DFT results

VCr (space group Cmmm), (010) surface, 4.1 Å film | r²SCAN | average distance from each atom to its closest neighbor 2.361 Å | distance between the top and bottom atomic planes of the slab 2.120 Å | shortest interatomic distance 2.249 Å
A15 chromium (001), 6.2 Å thick film | r²SCAN | average distance from each atom to its closest neighbor 2.295 Å | distance between the top and bottom atomic planes of the slab 4.471 Å
Pd₈AuIn₂ (001) (space group Immm), 18.0 Å thick film | r²SCAN | average distance from each atom to its closest neighbor 2.704 Å | distance between the top and bottom atomic planes of the slab 16.78 Å | shortest interatomic distance 2.652 Å
AgCu₃In (001) (space group P-1), 12.1 Å thick film | GGA-PBEsol | average distance from each atom to its closest neighbor 2.559 Å | distance between the top and bottom atomic planes of the slab 10.96 Å | shortest interatomic distance 2.403 Å
RbK₂Bi (11-20) (space group P-6m2), 15.4 Å thick film | r²SCAN | average distance from each atom to its closest neighbor 3.600 Å | distance between the top and bottom atomic planes of the slab 12.87 Å | shortest interatomic distance 3.408 Å
In₆TeS₂Se₃ (space group Cm), atomically thin sheet, 1 layer thick | r²SCAN+D3(BJ) | average distance from each atom to its closest neighbor 2.602 Å | out-of-plane distance between the outermost atoms 5.659 Å | lattice parameter a 4.024 Å | unit cell dimension b 20.78 Å
InCu3Au4Sn4 (space group C2/m), (100) surface, 13.2 Å film | r²SCAN | average distance from each atom to its closest neighbor 2.701 Å | distance between the top and bottom atomic planes of the slab 11.56 Å | shortest interatomic distance 2.549 Å
BaCaPb (001) (space group P4/nmm), 8.4 Å thick film | r²SCAN | average distance from each atom to its closest neighbor 3.485 Å | distance between the top and bottom atomic planes of the slab 5.827 Å | shortest interatomic distance 3.285 Å
CaF2-type nickel disilicide (311), 4.9 Å thick film | r²SCAN | average distance from each atom to its closest neighbor 2.284 Å | distance between the top and bottom atomic planes of the slab 3.836 Å | shortest interatomic distance 2.252 Å
Co₂PtNi₃Al₆, (100) slab, ~12 Å thick ({102} of the parent tetragonal lattice), outermost Co replaced by Ir | GGA-PBEsol | average distance from each atom to its closest neighbor 2.462 Å | out-of-plane distance between the outermost atoms 10.74 Å | shortest interatomic distance between a substituted site and the remainder of the film 2.471 Å
Pd₆SnTe₂ (100) (space group I4mm), 8.0 Å thick film | r²SCAN | average distance from each atom to its closest neighbor 2.648 Å | distance between the top and bottom atomic planes of the slab 7.095 Å | shortest interatomic distance 2.577 Å
CaFeC, (100) slab, ca. 12 Å thick, in the ordered crystal's own setting, outermost Ca sites occupied by Cd | GGA-PBEsol | average distance from each atom to its closest neighbor 2.181 Å | out-of-plane distance between the outermost atoms 10.31 Å | shortest interatomic distance between a substituted site and the remainder of the film 2.944 Å
Ni₅Ga₆ (001) (space group Immm), 11.9 Å thick film | r²SCAN | average distance from each atom to its closest neighbor 2.424 Å | distance between the top and bottom atomic planes of the slab 10.17 Å | shortest interatomic distance 2.375 Å
CaIn₂Ir₄Sn₄ (001) (space group I-42m), 4.8 Å thick film | r²SCAN | average distance from each atom to its closest neighbor 2.695 Å | distance between the top and bottom atomic planes of the slab 4.006 Å | shortest interatomic distance 2.640 Å
In₆GaSn₂ (001) (space group C2/m), 10.1 Å thick film | GGA-PBEsol | average distance from each atom to its closest neighbor 3.093 Å | distance between the top and bottom atomic planes of the slab 8.320 Å | shortest interatomic distance 2.979 Å
NpFe₂Si₂ (100) (space group I4/mmm), 3.9 Å thick film | GGA-PBEsol | average distance from each atom to its closest neighbor 2.139 Å | distance between the top and bottom atomic planes of the slab 3.059 Å | shortest interatomic distance 2.045 Å
BaYBi (100) (space group I4/mmm), 7.3 Å thick film | r²SCAN | average distance from each atom to its closest neighbor 3.412 Å | distance between the top and bottom atomic planes of the slab 5.369 Å | shortest interatomic distance 3.222 Å
rutile GeO2 (space group P42/mnm), (100) surface, 8.9 Å film | r²SCAN | average distance from each atom to its closest neighbor 1.848 Å | distance between the top and bottom atomic planes of the slab 8.556 Å | shortest interatomic distance 1.815 Å
ZrIn₂ (001) (space group I4₁/amd), 20.3 Å thick film | r²SCAN | average distance from each atom to its closest neighbor 3.034 Å | distance between the top and bottom atomic planes of the slab 18.73 Å | shortest interatomic distance 2.987 Å
RhAl₃ (11-20) (space group P6₃/mmc), 10.6 Å thick film | r²SCAN | average distance from each atom to its closest neighbor 2.481 Å | distance between the top and bottom atomic planes of the slab 8.769 Å | shortest interatomic distance 2.362 Å
YNiCu (110) (space group Pmma), 9.4 Å thick film | r²SCAN | average distance from each atom to its closest neighbor 2.467 Å | distance between the top and bottom atomic planes of the slab 8.006 Å | shortest interatomic distance 2.289 Å
Ta₃Mo₄Cr (110) (space group P4/mmm), 6.7 Å thick film | r²SCAN | average distance from each atom to its closest neighbor 2.653 Å | distance between the top and bottom atomic planes of the slab 4.516 Å | shortest interatomic distance 2.443 Å
Sc₂GaSn₃, (001) slab, ca. 8 Å thick, in the ordered crystal's own setting, outermost Sn sites occupied by Al | GGA-PBEsol | average distance from each atom to its closest neighbor 2.919 Å | out-of-plane distance between the outermost atoms 4.463 Å | shortest interatomic distance between a substituted site and the remainder of the film 2.919 Å
ScPd₂In₂ (10-10) (space group P-3m1), 11.8 Å thick film | r²SCAN | average distance from each atom to its closest neighbor 2.710 Å | distance between the top and bottom atomic planes of the slab 10.56 Å | shortest interatomic distance 2.653 Å